Computed values

[DFT (r2SCAN)] (221)-oriented orthorhombic MgZr₈ surface (Cmcm): vacuum work function = 3.5 eV
[DFT (r2SCAN)] (301)-oriented tetragonal B₂MoNb₂ surface (P4/mbm): vacuum work function = 4.1 eV
[DFT (r2SCAN)] (210)-oriented orthorhombic Al₂Ta surface (Pnma): vacuum work function = 4.5 eV
[DFT (r2SCAN)] (100)-oriented rocksalt lanthanum antimonide surface (Fm-3m): vacuum work function = 3.9 eV
[r2SCAN+rVV10] Pd2Te (Pnma), (010) surface: vacuum work function = 4.7 eV
[DFT (r2SCAN)] Fe8Al2Ge (C2/m), (40-3) surface: vacuum work function = 4.6 eV
[DFT (r2SCAN)] (21-30)-oriented hexagonal Hf₃Sc surface (P6₃/mmc): vacuum work function = 3.4 eV
[DFT (r2SCAN)] (001)-oriented orthorhombic IrLa₃ surface (Pnma): vacuum work function = 3.0 eV
[DFT (r2SCAN)] (100)-oriented tetragonal AcRh₂Sn₂ surface (P4/nmm): vacuum work function = 3.9 eV
[DFT (r2SCAN)] C14 TiZn2 (P63/mmc), (21-30) surface: vacuum work function = 4.2 eV
[DFT (r2SCAN)] (131)-oriented orthorhombic AlGeTi surface (Cmcm): vacuum work function = 4.2 eV
[DFT (r2SCAN)] (114)-oriented tetragonal Al₂GdPd₅ surface (I4/mmm): vacuum work function = 4.4 eV
[DFT (r2SCAN)] MoNi5Cu2 (I4/mmm), (114) surface, no spin: vacuum work function = 5.0 eV
[DFT (r2SCAN)] ScHf2Sn (Cmcm), (010) surface: vacuum work function = 3.7 eV
[r2SCAN+rVV10] (301)-oriented tetragonal RuTa₈ surface (I4/mmm): vacuum work function = 4.8 eV
[r2SCAN+rVV10] (100)-oriented orthorhombic FeMn₃ surface (Immm): vacuum work function = 3.9 eV
[DFT (r2SCAN)] (011)-oriented orthorhombic Er₃Tl surface (Pnma): vacuum work function = 3.4 eV
[DFT (r2SCAN)] (111)-oriented cubic HLa₂Pd₆ surface (Fm-3m): vacuum work function = 3.9 eV
[DFT (r2SCAN)] (10-11)-oriented rhombohedral Co₅Fe₁₂Y₂ surface (R-3m): vacuum work function = 3.8 eV
[DFT (r2SCAN)] YAl2Ge2 (P-3m1), (10-12) surface: vacuum work function = 4.2 eV
[DFT (r2SCAN)] (10-1)-oriented monoclinic IrO₄Pd surface (P2/m): vacuum work function = 6.8 eV
[r2SCAN+rVV10] Pr2Ga2I (P63/mmc), (0001) surface: vacuum work function = 3.4 eV
[r2SCAN+rVV10] Ba8CuIn2 (C2/m), (100) surface: vacuum work function = 2.3 eV
[DFT (r2SCAN)] (321)-oriented tetragonal Al₄Mo₂Zr surface (I4/mmm): vacuum work function = 4.1 eV
[DFT (r2SCAN)] (20-1)-oriented monoclinic CuGa₃Mg₃ surface (C2/m): vacuum work function = 3.8 eV
[DFT (r2SCAN)] (10-13)-oriented hexagonal InLiMg surface (P6₃/mmc): vacuum work function = 3.7 eV
[DFT (r2SCAN)] (21-30)-oriented hexagonal PRe₄Zr₉ surface (P6₃/mmc): vacuum work function = 3.2 eV
[DFT (r2SCAN)] AgTe3 (Im-3m), (211) surface: vacuum work function = 4.8 eV
[DFT (r2SCAN)] (111)-oriented tetragonal Al₃Os surface (P4₂/mnm): vacuum work function = 4.3 eV
[DFT (r2SCAN)] MgRh2Sn (Fm-3m), (331) surface: vacuum work function = 4.2 eV
[DFT-PBEsol] (001)-oriented orthorhombic AuSi surface (Cmcm): vacuum work function = 5.2 eV
[DFT (r2SCAN)] (101)-oriented monoclinic C₃Hf₂Ti₂ surface (C2/m): vacuum work function = 3.5 eV